{"formula": "CuBO2 (110)", "sg": "I-42d", "case": "12.2 Å thick layer", "xc": "DFT (PBEsol)", "conduction band minimum below the vacuum level [eV]": 3.80}
{"formula": "V3AgS6 (11-20)", "sg": "R-3", "case": "5.5 Å thick layer", "xc": "r2SCAN meta-GGA", "conduction band minimum below the vacuum level [eV]": 5.40}
{"formula": "In2Al3P3As2", "sg": "Cm", "case": "(010) surface, 6.1 Å film", "xc": "HSE06 hybrid DFT", "conduction band minimum below the vacuum level [eV]": 4.70}
{"formula": "Ruddlesden-Popper Sr3Fe2O6 (101)", "case": "3.7 Å thick layer", "xc": "HSE06 hybrid DFT", "remark": "not the ground state; doubtful: this k-mesh is coarse for a metal", "conduction band minimum below the vacuum level [eV]": 1.96}
{"formula": "CdZnTe2", "sg": "Pmc21", "case": "(010) surface, 7.7 Å film", "xc": "HSE06 hybrid DFT", "conduction band minimum below the vacuum level [eV]": 3.29}
{"formula": "Cs5CuBi2 (11-20)", "sg": "R-3m", "case": "6.4 Å thick layer", "xc": "DFT (PBEsol)", "conduction band minimum below the vacuum level [eV]": 1.47}
{"formula": "Sr2TiO3F2 (100)", "sg": "P4/nmm", "case": "5.6 Å thick layer", "xc": "HSE12s", "conduction band minimum below the vacuum level [eV]": 1.82}
{"formula": "MgHgS2", "sg": "Pmc21", "case": "(010) surface, 21.0 Å film", "xc": "HSEsol", "conduction band minimum below the vacuum level [eV]": 4.63}
{"formula": "CdInPSe (11-20)", "sg": "R3m", "case": "8.4 Å thick layer", "xc": "DFT (PBEsol)", "conduction band minimum below the vacuum level [eV]": 4.17}
{"formula": "SrOsO3 (001)", "sg": "C2/m", "case": "12.3 Å thick layer", "xc": "DFT (PBEsol)", "conduction band minimum below the vacuum level [eV]": 4.10}
{"formula": "arsenic(III) oxide", "case": "Si at the As position (site 2 of 2) in a sheet, 1 in every 8 substituted", "xc": "WC", "remark": "doubtful", "conduction band minimum below the vacuum level [eV]": 2.99}
{"formula": "InSiTe3", "case": "atomically thin sheet", "xc": "vdW-DF3-opt2", "conduction band minimum below the vacuum level [eV]": 4.61}
{"formula": "rock-salt potassium bromide (001)", "sg": "Fm-3m", "case": "16.4 Å thick layer", "xc": "PBEsol+D3(BJ)", "conduction band minimum below the vacuum level [eV]": 0.92, "experiment": "KBr (Fm-3m): electron affinity 0.5 eV (single crystal, from Ag vacuum threshold minus Ag contact barrier, internal photoemission threshold)"}
{"formula": "HfSn2PtSe8", "sg": "Cm", "case": "atomically thin sheet, thickness of 2 layers", "xc": "r2SCAN+D3(BJ)", "conduction band minimum below the vacuum level [eV]": 5.07}
{"formula": "Pb4SnSSe4 (100)", "sg": "I4/m", "case": "19.1 Å thick layer", "xc": "DFT (PBEsol)", "conduction band minimum below the vacuum level [eV]": 3.96}
{"formula": "CuInS2", "case": "(010) film, about 8 Å thick (on the ordered crystal's own axes), with Te for the outermost S", "xc": "WC", "conduction band minimum below the vacuum level [eV]": 4.13}